- Zr2TaSe5Te (Cm): rVV10 volume 26 Å³ per atom
- Pb3ZnSTe2Se (#6): HSE12 volume 31 Å³ per atom